Compound & Space group & System & Method & Remark & Result \\
\hline
Si(OSiH₃)₂(OH)-OH + 2 HF reaction (aqueous, Si-O cleavage, SiO₂ cluster model) & - & 1 M pre-complexed etchant, +3 explicit H2O, associative route & PBE0-D3(BJ)/SMD//B3LYP-D4 & this method missed its lab check & Gibbs free energy barrier at 25 °C (largest rise from the reactants or any preceding minimum) 65.2 kJ/mol; log10 of the per-bond transition state theory rate in s⁻¹ at 25 °C with 1 M preformed etchant complex 1.4 \\
hydroxylated α-Al2O3(0001), with 15.3 bridging OH per nm² & - & reaction O-H* + AlH3(NMe3) → O-AlH2(NMe3)* + H2 (first ligand exchange), 1.37 nm² cell & RPBE//r²SCAN+rVV10 & not checked against measurements & binding energy of the reactant to the surface (negative if bound) -0.22 eV; ΔE from infinitely separated reactants to infinitely separated products -0.45 eV; E(separated products) − E(separated reactants) at the best site found -0.70 eV; reaction energy ΔE from non-interacting reactants to adsorbed products, desorption not included -0.42 eV; desorption energy of the gas-phase product -0.03 eV \\
TiSi₂ & #63 & point defect Nbᵢ & optB86b-vdW on r²SCAN geometries & not checked against measurements; it pushes an atom of Ti off its site & dissolution energy of Nb, referenced to bulk Nb 4.20 eV \\
ordered Ga₀.₂₅Al₀.₇₅P & #215 & point defect Arᵢ, atomically ordered alloy & r²SCAN with HSE06 band edges & the carriers may be the host's own; a lower state may be missing & (+2/0) charge transition level above the VBM 0.77 eV; (+2/0) charge transition level below the CBM 1.54 eV \\
SiH₃ adsorbed on Ni/Si-terminated NiSi(111) precovered with 1.9 (EtCp) per nm² & - & slab area 1.54 × 10⁻¹⁴ cm² per cell & optB88-vdW//rev-vdW-DF2 & the same calculation in rev-vdW-DF2 missed its lab check on clean surfaces & formation energy ΔEf with respect to gaseous SiH₄ and H₂ -0.92 eV \\
amorphous phase of In-Ga-Zn-O with 1:3:6 cation stoichiometry & - & O atom (neighbours Zn at 1.92 Å (which has 4 O), Zn at 2.03 Å (5 O), Zn at 2.08 Å (4 O), In at 2.24 Å (6 O)), non-defective cell, melt-quench realization 5, spectrum broadened by 1 eV, photon energies calibrated using the experimental ZnO peak & LAK with a full core hole on r²SCAN geometries & not checked against measurements; a learned potential made the glass & peak absorption cross section at the oxygen K edge (1st peak out of 2) 0.94 Mb; O K-edge XAS peak cross-section (peak 2 of 2) 1.04 Mb \\
the gas-phase dissociative electron attachment e⁻ + SiCl(NMe2)2 → SiCl(NMe2) + NMe2⁻ & - & - & CCSD(T)//ωB97X-D3(BJ) & not checked against measurements & thermochemical onset at 0 K 1.43 eV \\
reaction Sc(Me-amd)Cp2* → Sc(CH3NC(CH3)NCH2)Cp2* + H* on Al/Sc-terminated Al3Sc(111) precovered with 10.3 Sc per nm² & - & 2.03 nm² cell, Me-amd: N,N'-dimethylacetamidinate & r²SCAN+rVV10//rev-vdW-DF2 & the same calculation in rev-vdW-DF2 missed its lab check on clean surfaces' barriers; may include the slab's own magnetism; the program warned about an electronic state; an adsorbate's ring lies on the surface, and has nearly left its metal; an adsorbed state may be short-lived; it may split as it lands; further bonds break past the saddle & activation energy from the adsorbed reactant 0.01 eV \\
transition state for F penetration into the Si-terminated PtSi(011) surface & - & axes b < a < c, the most weakly bound atom of an adsorbed layer of 5.1 F atoms/nm² (4 per cell), with the others left on the surface, between its most stable site on the surface and that up to 2.37 Å deep & rev-vdW-DF2 & the saddle leads to a state with a displaced host atom & lower transverse-mode frequency of fluorine in the rigid-lattice approximation 215 cm⁻¹; frozen-host vibration frequency of the fluorine atom for the harder of its two modes transverse to the path 605 cm⁻¹ \\
monoclinic HfO₂ & #14 & Ba_Hf–Cuᵢ pair, charge 0, spin 1/2, about C1 symmetry, nucleus: O with 1 Cu at 1.91 Å, 2 Hf at 2.11 to 2.13 Å and 1 Ba at 2.55 Å, 1.91 Å from the atom with the most spin & PBEsol on HSE06 geometries & - & Fermi contact hyperfine coupling a_iso of ¹⁷O -22.4 MHz; anisotropic ¹⁷O hyperfine coupling constant b (A∥ = a + 2b) -18.7 MHz; ¹⁷O nuclear quadrupole coupling e²Qq/h 4.82 MHz; spin density integrated over the atom's Voronoi cell 0.114 electrons \\
V_Ga(H)_3 defect near the interface of an Al₂O₃ overlayer on GaN(0001) & - & 3.4 Å inside GaN from interface 1, Al₂O₃/GaN on the (0001) Ga face & HISS & one site in one model; a metastable level in HSE06; the same calculation in HSE06 missed its lab check & thermodynamic charge transition level ε(+2/+1) referenced to the GaN valence band maximum 1.00 eV \\
amorphous SiO₂ bearing 4.1 fluorine atoms per square nanometer & - & C atom (bonded to 3 H and C; one of 2 alike) of intact adsorbed Hf(MeCp)2Me(OMe), surface coverage 0.69 nm⁻² & r²SCAN on r²SCAN+rVV10 geometries & one small patch, and a learned potential made the glass; the surface is metastable, as it has a lower form; partly dissociated, with a bond stretched by over 18% & Bader charge on C in the ground state 0.04 e; Bader atomic charge q(C) in the core-hole final state, hole charge counted -1.11 e; screening electrons gained by the adsorbate with the core hole (Bader count, which overstates charge transfer) 0.05; difference between the highest and lowest initial-state C 1s shifts of like atoms 0.20 eV \\
2H-AlN & - & Si_Al–Zr_Al pair, charge +1, spin 1/2, about C1 symmetry, nucleus: N with 1 Si at 1.73 Å, 2 Al at 1.91 to 1.92 Å and 1 Zr at 2.16 Å, 2.16 Å from the atom with the most spin & HSE06 & - & ¹⁴N HFC principal value Aii (lowest in magnitude) 0.85 MHz; ¹⁴N principal hyperfine coupling constant (middle by magnitude) 1.15 MHz; largest-magnitude principal value of the ¹⁴N hyperfine tensor 5.15 MHz; core contribution to A_iso(¹⁴N) -0.46 MHz \\
gas-phase dissociative electron attachment e⁻ + Mg(EtCp)(NH2) → Mg(EtCp) + NH2⁻ & - & - & ωB97M-V//ωB97X-D3(BJ) & not checked against measurements & thermochemical onset at 0 K 3.01 eV \\
β-Si₃N₄ & #176 & O_N–Si_N pair, q = -1, S = 1/2, 3-fold and 3-fold coordinated N sites with mean Si–N distances of 1.74 and 1.74 Å, approximate C1 symmetry & PBEsol on HSE06 geometries & - & total net spin on nitrogen atoms 0.21 electrons; total net spin on oxygen atoms 0.07 electrons; total net spin on silicon atoms 0.72 electrons \\
3R-MoS₂ & - & point defect Er_Mo & HSE06 + a hydrogenic model with r²SCAN's band mass & the carriers may be the host's own; not checked against measurements; 4f levels left out & (0/−1) charge transition level above the VBM 0.08 eV; (0/−1) charge transition level below the CBM 1.21 eV \\